Simulation summary

According to r²SCAN+rVV10//rev-vdW-DF2, the reaction MoO2Cl2* → MoOCl2* + O* on Mo(321) precovered with 7.2 CH3 per nm² (1.11 nm² cell) (remark: the same calculation in rev-vdW-DF2 missed its lab check on clean surfaces' barriers; the layer rearranges into a higher form than its reference, and a lower one may exist; the saddle has no imaginary mode on a rigid slab; the search may have missed a lower arrangement of the layer) has a forward barrier Ea,fwd, referenced to the adsorbed reactant of 0.47 eV.

At the RPBE//rev-vdW-DF2 level, the reaction Sc(MeCp)3* → Sc(cyclo[C(CH2)CHCHCHCH])(MeCp)2* + H* on Al/Sc-terminated Al3Sc(111) precovered with 2.0 (MeCp) per nm² (cell cross-section 2.03 nm^2) (remark: the surface itself rearranges; the reactant is unbound in this method, so this means little) shows a forward barrier Ea,fwd, referenced to the adsorbed reactant of 1.01 eV.